Computed values

Pd3Mn2 (space group I4/mmm, #139), (105) surface plane, slab: large by learned potential, on a structure that it relaxed and DFT didn't => ΔE_O* (MLFF energy and relaxation, not DFT-relaxed) 0.02 eV
Ti4MoC5 (space group I4/m), (001) surface, slab: large by learned potential, on a structure that it relaxed and DFT didn't => ΔE_O* (MLFF energy and relaxation, not DFT-relaxed) 0.339 eV